1. dissociation of adsorbed SiF3CH3 into adsorbed SiF2CH3 and adsorbed F on the Si-terminated (021) surface of C49-TiSi2 (indexed with a < c < b): harmonic transition-state theory on r2SCAN+rVV10//rev-vdW-DF2 (remark: the same calculation in rev-vdW-DF2 missed its lab check on barriers; DFT didn't follow the whole path) log10 of the rate constant of the forward reaction in s⁻¹ at 200 °C 4.5, log10 of the rate constant of the forward reaction in s⁻¹ at 300 °C 5.8, log10 of the rate constant of the forward reaction in s⁻¹ at 400 °C 6.6, log10 of the reverse rate constant in s⁻¹ at 300 °C, per site at unit coverages 3.1, base-10 logarithm of the reactive sticking coefficient at 300 °C -7.4
2. surface step SiF(ads) → F(ads) + Si(ads) on NbSi2(10-12) with Si termination: harmonic transition-state theory on rev-vdW-DF2 (remark: this method missed its lab check on barriers; the surface itself rearranges) log10 of the rate constant of the forward reaction in s⁻¹ at 200 °C -0.6, log10 of the rate constant of the forward reaction in s⁻¹ at 300 °C 1.8, log10 of the rate constant of the forward reaction in s⁻¹ at 400 °C 3.4, log10 of the reverse rate constant in s⁻¹ at 300 °C, per site at unit coverages 4.7
3. CH3CH(CH3)OH* → CH3CH(CH3)O* + H* on the Al-terminated Al3Ti(110) surface: harmonic transition-state theory on optB88-vdW//rev-vdW-DF2 (remark: the same calculation in rev-vdW-DF2 missed its lab check on barriers) log10 of the rate constant of the forward reaction in s⁻¹ at 200 °C 8.4, log10 of the rate constant of the forward reaction in s⁻¹ at 300 °C 9.2, log10 of the rate constant of the forward reaction in s⁻¹ at 400 °C 9.7, log10 of the reverse rate constant in s⁻¹ at 300 °C, per site at unit coverages 0.6, base-10 logarithm of the reactive sticking coefficient at 300 °C -0.3
4. elementary step SiH2* + * → SiH* + H* on tetragonal WSi2(112) with Si termination: harmonic transition-state theory on optB88-vdW//rev-vdW-DF2 (remark: the same calculation in rev-vdW-DF2 missed its lab check on barriers; the barrier may be too low, as DFT didn't follow the whole path) log10 of the rate constant of the forward reaction in s⁻¹ at 200 °C 6.6, log10 of the rate constant of the forward reaction in s⁻¹ at 300 °C 7.7, log10 of the rate constant of the forward reaction in s⁻¹ at 400 °C 8.4, log10 of the reverse rate constant in s⁻¹ at 300 °C, per site at unit coverages 6.2
5. dissociation of adsorbed CH3F into adsorbed CH3 and F on Mo/N-terminated β-Mo2N(001): harmonic transition-state theory on r2SCAN+rVV10//rev-vdW-DF2 (remark: the same calculation in rev-vdW-DF2 missed its lab check on barriers) log10 of the rate constant of the forward reaction in s⁻¹ at 200 °C 5.4, log10 of the rate constant of the forward reaction in s⁻¹ at 300 °C 6.4, log10 of the rate constant of the forward reaction in s⁻¹ at 400 °C 7.2, log10 of the reverse rate constant in s⁻¹ at 300 °C, per site at unit coverages -11.7, base-10 logarithm of the reactive sticking coefficient at 300 °C -3.6
6. the reaction CH3N(CH3)CCH* → N(CH3)2* + CHC* on Al/Ni-terminated NiAl(110): harmonic transition-state theory on r2SCAN+rVV10//rev-vdW-DF2 (remark: the same calculation in rev-vdW-DF2 missed its lab check on barriers) log10 of the rate constant of the forward reaction in s⁻¹ at 200 °C 5.5, log10 of the rate constant of the forward reaction in s⁻¹ at 300 °C 6.8, log10 of the rate constant of the forward reaction in s⁻¹ at 400 °C 7.7, log10 of the reverse rate constant in s⁻¹ at 300 °C, per site at unit coverages 9.0, base-10 logarithm of the reactive sticking coefficient at 300 °C 0.0
7. the reaction Ir(cyclo[C(CHCH3)CHCHCHCH])(cod)* → Ir(cod)* + cyclo[C(CHCH3)CHCHCHCH]* on Si-terminated IrSi(011) (axes b < a < c), cod: 1,5-cyclooctadiene: harmonic transition-state theory on rev-vdW-DF2 (remark: this method missed its lab check on barriers; no saddle was found on the path) log10 of the rate constant of the forward reaction in s⁻¹ at 200 °C 10.4, log10 of the rate constant of the forward reaction in s⁻¹ at 300 °C 11.0, log10 of the rate constant of the forward reaction in s⁻¹ at 400 °C 11.5, log10 of the reverse rate constant in s⁻¹ at 300 °C, per site at unit coverages 1.5
8. reaction Ni(tmeda)Cl2* + SiH3* → Ni(tmeda)Cl* + SiH3Cl* on Si-terminated NiSi2(111), tmeda: tetramethylethylenediamine: harmonic transition-state theory on rev-vdW-DF2 (remark: this method missed its lab check on barriers; the path may rise further; only an estimate, as no saddle converged; further bonds break past the saddle) log10 of the forward reaction rate per site in s⁻¹ at unit coverages and 200 °C 1.7, log10 of the forward reaction rate per site in s⁻¹ at unit coverages and 300 °C 3.4, log10 of the forward reaction rate per site in s⁻¹ at unit coverages and 400 °C 4.6, log10 of the reverse rate constant in s⁻¹ at 300 °C, per site at unit coverages -4.3
9. *SiH3SiHSiH3 decomposition to *SiH3SiH + *SiH3 over the Si-terminated (021) facet of ZrSi2 (lattice constants c < a < b): harmonic transition-state theory on rev-vdW-DF2 (remark: this method missed its lab check on barriers; an earlier saddle may be higher) log10 of the rate constant of the forward reaction in s⁻¹ at 200 °C 8.3, log10 of the rate constant of the forward reaction in s⁻¹ at 300 °C 9.1, log10 of the rate constant of the forward reaction in s⁻¹ at 400 °C 9.6
10. the reaction HCN* → CH* + N* on Ru(0001): harmonic transition-state theory on rev-vdW-DF2 (remark: this method missed its lab check on barriers) log10 of the rate constant of the forward reaction in s⁻¹ at 200 °C 6.6, log10 of the rate constant of the forward reaction in s⁻¹ at 300 °C 7.7, log10 of the rate constant of the forward reaction in s⁻¹ at 400 °C 8.5, log10 of the reverse rate constant in s⁻¹ at 300 °C, per site at unit coverages -1.9, base-10 logarithm of the reactive sticking coefficient at 300 °C 0.0
11. C2H4* → CH2CH* + H* on the Si-terminated CoSi2(111) surface: harmonic transition-state theory on rev-vdW-DF2 (remark: this method missed its lab check on barriers) log10 of the rate constant of the forward reaction in s⁻¹ at 200 °C 4.5, log10 of the rate constant of the forward reaction in s⁻¹ at 300 °C 5.9, log10 of the rate constant of the forward reaction in s⁻¹ at 400 °C 7.0, log10 of the reverse rate constant in s⁻¹ at 300 °C, per site at unit coverages 3.4, base-10 logarithm of the reactive sticking coefficient at 300 °C -4.7
12. reaction Ni(iPr-dad)* → Ni(CH3CH(CH2)NCHCHNCH(CH3)CH3)* + H* on Ni-terminated δ-Ni2Si(100) (axes b < a < c), iPr-dad: 1,4-diisopropyl-1,4-diazabutadiene: harmonic transition-state theory on r2SCAN+rVV10//rev-vdW-DF2 (remark: the same calculation in rev-vdW-DF2 missed its lab check on barriers) log10 of the rate constant of the forward reaction in s⁻¹ at 200 °C 1.9, log10 of the rate constant of the forward reaction in s⁻¹ at 300 °C 3.7, log10 of the rate constant of the forward reaction in s⁻¹ at 400 °C 5.1, log10 of the reverse rate constant in s⁻¹ at 300 °C, per site at unit coverages 8.2
13. reaction MoH2Cp2* + O* → MoH2(cyclo[CCHCHCHCH])(Cp)* + OH* on Mo(321): harmonic transition-state theory on r2SCAN+rVV10//rev-vdW-DF2 (remark: the same calculation in rev-vdW-DF2 missed its lab check on barriers; a much lower path may exist) log10 of the forward reaction rate per site in s⁻¹ at unit coverages and 200 °C -12.1, log10 of the forward reaction rate per site in s⁻¹ at unit coverages and 300 °C -7.7, log10 of the forward reaction rate per site in s⁻¹ at unit coverages and 400 °C -4.6, log10 of the reverse rate constant in s⁻¹ at 300 °C, per site at unit coverages -14.7
14. surface dissociation step AlHCl2* + * → AlHCl* + Cl* on Al/Sc-terminated Al3Sc(111): harmonic transition-state theory on r2SCAN+rVV10//rev-vdW-DF2 (remark: the same calculation in rev-vdW-DF2 missed its lab check on barriers) log10 of the rate constant of the forward reaction in s⁻¹ at 200 °C 12.0, log10 of the rate constant of the forward reaction in s⁻¹ at 300 °C 12.1, log10 of the rate constant of the forward reaction in s⁻¹ at 400 °C 12.1, log10 of the reverse rate constant in s⁻¹ at 300 °C, per site at unit coverages 9.0, base-10 logarithm of the reactive sticking coefficient at 300 °C 0.0
15. SiHI2* → SiHI* + I* on the Si-terminated TaSi2(10-12) surface: harmonic transition-state theory on optB88-vdW//rev-vdW-DF2 (remark: the same calculation in rev-vdW-DF2 missed its lab check on barriers; no saddle, as the path falls straight to the products) log10 of the rate constant of the forward reaction in s⁻¹ at 200 °C 10.4, log10 of the rate constant of the forward reaction in s⁻¹ at 300 °C 10.7, log10 of the rate constant of the forward reaction in s⁻¹ at 400 °C 10.9
16. the reaction SiCl2I* → SiClI* + Cl* on Si-terminated HfSi(210) (axes b < c < a): harmonic transition-state theory on optB88-vdW//rev-vdW-DF2 (remark: the same calculation in rev-vdW-DF2 missed its lab check on barriers) log10 of the rate constant of the forward reaction in s⁻¹ at 200 °C 11.9, log10 of the rate constant of the forward reaction in s⁻¹ at 300 °C 12.0, log10 of the rate constant of the forward reaction in s⁻¹ at 400 °C 12.2, log10 of the reverse rate constant in s⁻¹ at 300 °C, per site at unit coverages 8.2